Computed values

hydroxyl-covered anatase TiO2(001) with a terminal OH density of 4.7 × 10¹⁴ cm⁻², surface Ti atom (bonded to 5 O, and to N of the adsorbate; 1.5 Å below the adsorbate-free surface's top heavy atom) beside intact adsorbed trimethyl(pyrrolidino)silane, coverage 0.78 per nm²
functional: HSE06 ΔSCF on r2SCAN+rVV10 geometries
remark: its lab check passed, but had no case like this; the real surface's full reconstruction is left out; at best metastable, as a reacted form is lower; less sure for a transition metal in a compound
Ti 2p3/2 binding energy shift relative to the substrate peak: -0.25 eV